First-principles data

| formula | symmetry | functional | average volume per atom [A^3/atom] |
|---|---|---|---|
| YCl | R-3m | r2SCAN+rVV10 | 28.0 |
| orthorhombic MoSi6W2 | C222 | MACE-MPA-0+D3(BJ) (machine-learned potential) | 13.1 |
| orthorhombic Ni2Pt | Immm | MEAM (force field) | 12.3 |
| monoclinic ordered HfS1.5Se0.5 | Cm | PBE+D3(BJ) | 22.3 |